compound & space group & theory & remark & formation energy referenced to the P2/m phases of TiVS4 and ZrVS4 [meV atom⁻¹] \\
\hline
ZrTiV2S8 & C2/m & LDA & doubtful: it includes the strain energy of another functional's geometry & 9.948 \\